Computed values

Q: What does r2SCAN+rVV10 give for Fm-3m NaCl(100) on P3121 Te(10-10)?
A: The work of separation is 0.179 J/m², the shortest nearest-neighbor distance across the interface is 3.36 Å and the interface dipole is -0.0775 eV.